Simulation summary

## AlGaSe5Sr2 [Cmc21, No. 36], Fe atom occupying a Ga lattice site
r²SCAN+rVV10 with HSE06 band edges results
number of unpaired electrons (q = 0): 5
number of unpaired electrons (q = -1): 4